Calculated properties

Within HSE06@PBE, Rb1 Te1 [Pbam, #55] (+0.8% uniaxial strain parallel to [100]) is found to have a calculated band gap of 1.61 eV.
TaMn4Au [F-43m] was studied in WC, where its calculated band gap equals 0.00 eV.
Co1 P4 Rh3 Sb4 [P1, #1] was studied in HSE06, where its calculated band gap equals 0.59 eV.
Mg2BeZn2Te5 [I-4m2] (-1.6% uniaxial strain along [110]) was studied in HSE06, where its calculated band gap equals 2.72 eV.
Within TASK, Cd1 Cu2 Hf1 Se4 [I-42m, #121] (-0.5% uniaxial strain parallel to [001]) is found to have a calculated band gap of 1.45 eV.
Fe2 Ga2 O5 [P-3m1, #164] (antiferromagnetic order between adjacent (11-20) planes) was studied in HSE06, where its calculated band gap equals 0.00 eV.
Within PBEsol+SOC, Cu1 Gd1 Mg2 [I4/mmm, #139] is found to have a calculated band gap of 0.00 eV.
Al3 Ti2 W1 [Amm2, #38] (+2.4% uniaxial strain parallel to [001]) was studied in PBEsol, where its calculated band gap equals 0.00 eV.
Within B1WC, digallium triselenide [P6_1, #169] (+1% biaxial strain parallel to (10-10)) is found to have a calculated band gap of 1.86 eV. In the lab, unstrained Ga2Se3 (β, Cc) shows a band gap of 1.98 eV (300 K, electrical).
Within PBEsol, Co7RhNi2 [P3m1] is found to have a calculated band gap of 0.00 eV.
PtGe3Ni2Si3 [Amm2] (at 16 GPa) was studied in r2SCAN, where its calculated band gap equals 0.00 eV.
ordered Mg0.5Zn0.5La2Ag [R-3m, #166] (using the MgSc4Ag2Zn cell parameters) was studied in HSE06, where its calculated band gap equals 0.00 eV.